Calculated properties

[r²SCAN+rVV10] SiO₂(101) (α-cristobalite) with a trimethylsilyl (TMS) coverage of 2.4 nm⁻², bound through O, and an OH coverage of 2.4 nm⁻², etch step (*O)Si(CH3)3 + HF(g) + HF(g) → *OH + HF(g) + SiF(CH3)3(g) (HF breaking the last Si-O back bond, with a second HF as the proton's relay), 1.63 nm^2 surface supercell: interatomic Si-F distance in the activated complex (bond made by the reaction) = 2.02 Å, interatomic F-H distance in the activated complex (bond made by the reaction) = 1.13 Å, interatomic O-H distance in the activated complex (bond made by the reaction) = 1.01 Å, F-H distance at the transition state, a bond that the reaction breaks, shorter of two = 1.14 Å, F-H distance at the transition state, a bond that the reaction breaks, longer of two = 1.53 Å, r(Si-O) at the TS, bond broken = 1.95 Å
[r²SCAN+rVV10] Si(111) with one H on each top Si atom, etch step (*Si)3SiF + HF(g) → (*Si)2SiF2 + *SiH (HF breaking the Si-Si back bond), 1.15 nm^2 surface supercell: interatomic Si-F distance in the activated complex (bond made by the reaction) = 1.88 Å, interatomic Si-H distance in the activated complex (bond made by the reaction) = 1.79 Å, r(F-H) at the TS, bond broken = 1.14 Å, Si···Si separation in the transition state, a bond that is broken = 2.75 Å, lower bound on the imaginary frequency of the transition state = 826 cm⁻¹
[r²SCAN+rVV10] β-Si₃N₄(101̄0) (NH₂: 4.5 nm⁻², NH: 4.5 nm⁻²), etch step (*N)3Si(NH2) + HF(g) + HF(g) → (*N)2SiF(NH2) + *NH + HF(g) (HF breaking the Si-N back bond, with a second HF as the proton's relay), supercell cross-section 1.32 nm² (remark: the saddle covers only a later part of the step): Si-F distance at the transition state (a bond that the reaction forms) = 2.24 Å, F-H distance at the transition state (a bond that the reaction forms) = 0.98 Å, N-H distance at the transition state (a bond that the reaction forms) = 1.03 Å, F-H distance at the transition state (a bond that the reaction breaks, shorter of two) = 1.45 Å, F-H distance at the transition state (a bond that the reaction breaks, longer of two) = 2.34 Å, scissile Si–N bond length in the transition structure = 2.01 Å